According to GGA-PBEsol, NbTi5O12 (niobium titanium oxide) [C2/m] (-1.6% equibiaxial strain in (001)) has a distance from oxygen to the furthest atom in its first coordination sphere of 2.001 angstrom and a (001) out-of-plane strain of 1.152 %.

At the GGA-PBE level, MgCr2O4 (magnesium chromium oxide) [Cmc21] (under uniaxial strain of +1% in the [001] direction) shows a distance from oxygen to the furthest atom in its first coordination sphere of 2.272 angstrom and a mean transverse normal strain of -0.235 %.